First-principles data

monoclinic AgNCO (P2₁/m), Ni replacing Ag, 1 in 8 by r2SCAN+rVV10 (remark: doubtful: it includes the strain energy of another functional's geometry) => substitution energy 0.33 eV
cubic trinickel silicide (Ni₃Si) (Pm3̄m), Ir replacing Ni, 1 in 24 by DFT (PBEsol) => substitution energy 0.53 eV
delafossite CuLaO₂, Mo replacing Cu, 1 in 8 by DFT (PBEsol) => substitution energy 3.23 eV
trigonal Al₅InP₄Sb₂ (P3m1), Ga replacing Al (site 1 of 5), 1 in 15 by PET-OMat-S (machine-learned potential) => substitution energy 0.42 eV
monoclinic BiSn₃Cu₄Ni₆ (Cm), Sb replacing Sn (8-fold site), 1 in 9 by PET-OMAD-S (machine-learned potential) => substitution energy 0.18 eV
InGa2AlSe4 (P3m1), Zn substituting for Al (next to 1 In and 3 Se), 1 in 6 by r2SCAN+D3(BJ) => substitution energy 0.82 eV
Mg5Sb (Cmmm), Sn substituting for Mg (site 2 of 3), 1 in 30 by MACE-MPA-0 (machine-learned potential) => substitution energy -0.25 eV
hexagonal Sn₂Pd₄CaSr (P6̄m2), Na replacing Ca, 1 in 4 by DFT (PBEsol) => substitution energy 1.60 eV
trigonal Al₉CuNi₂Pt₃ (P3m1), Au replacing Pt (site 1 of 3), 1 in 9 by r2SCAN+rVV10+SOC (remark: doubtful: it includes the strain energy of another functional's geometry) => substitution energy 1.46 eV
stannite-type CZTS, Pd replacing Sn, 1 in 4 by hybrid DFT (HSE06) (remark: doubtful: it includes the strain energy of another functional's geometry) => substitution energy 2.66 eV
La3Pd2Sn4 (C2/m), Lu substituting for La (8-fold site), 1 in 12 by DFT (r2SCAN) => substitution energy 0.95 eV
B2 PdCu (Pm-3m), Cd substituting for Cu, 1 in 16 by PBEsol+SOC => substitution energy -0.58 eV